DFT results

Within SevenNet-0 (machine-learned potential), IrPt2AgO6 [R3] is found to have a stiffness matrix element C44 of 28.66 GPa, an isotropic Poisson ratio (VRH) of 0.399, a polycrystalline longitudinal elastic wave velocity v_l of 3.831 km s⁻¹, a transverse acoustic velocity v_T in polycrystalline form of 1.572 km s⁻¹ and a Debye temperature (elastic) of 231.8 K.
Within HSE12, Te substituting for Cl in Cs2HfF4Cl2 [C2/m] (1 in 8) is found to have a calculated largest energy gap near the Fermi level of 3.205 eV, a calculated highest occupied to lowest unoccupied eigenvalue gap of 1.795 eV, a M_tot per cell of 1 μ_B and a maximum atom-resolved spin moment of 0.598 μ_B.
Within r2SCAN meta-GGA, the (100) facet of ScBiO3 [Pnma] (slab thickness = 11.7 Å) is found to have an electron affinity of 3.03 eV.
Mo5Ag2 [I4/mmm] was studied in rVV10 (remark: doubtful: it includes the strain energy of another functional's geometry), where its formation energy from the elements equals 0.29 eV/atom.